Computed values

r2SCAN predicts that a-InGaZnO₄ (cooled at 3 K/ps) with interstitial H (charge -1, as a hydroxyl whose O is bonded to Ga at 1.94 Å, Ga at 2.07 Å, Zn at 2.50 Å, with the next O 1.93 Å from H) (remark: a learned potential made the glass; this method's wavenumbers just missed their lab check) has a harmonic O-H stretch wavenumber of 3556 cm-1, a O-H bond length of 0.972 Å and a Bader charge of H of 0.58 e.
r2SCAN predicts that hydrogen interstitial (H_i) in amorphous In-Ga oxide with In:Ga = 1:5 (charge +1, as a hydroxyl whose O is bonded to Ga at 1.84 Å, Ga at 1.86 Å, with the next O 1.42 Å from H) (remark: a learned potential made the glass; this method's wavenumbers just missed their lab check) has a harmonic O-H stretch wavenumber of 2114 cm-1, a O-H bond length of 1.054 Å and a Bader charge of H of 0.63 e.
r2SCAN predicts that interstitial H in amorphous In-Zn oxide (In:Zn = 5:1) (charge -1, as a hydroxyl whose O is bonded to In at 2.28 Å, In at 2.29 Å, In at 2.45 Å, with the next O 1.64 Å from H) (remark: a learned potential made the glass; this method's wavenumbers just missed their lab check) has a harmonic O-H stretch wavenumber of 3092 cm-1, a O-H bond length of 0.996 Å and a Bader charge of H of 0.61 e.
r2SCAN gives a-In-Ga-Zn-O (In:Ga:Zn = 2:1:2) containing an H_i defect (charge -1, as a hydroxyl whose O is bonded to Zn at 1.91 Å, Zn at 2.03 Å, In at 2.28 Å, with the next O 1.59 Å from H) (remark: a learned potential made the glass; this method's wavenumbers just missed their lab check) a harmonic O-H stretch wavenumber of 2716 cm-1, a O-H bond length of 1.017 Å and a Bader charge of H of 0.63 e.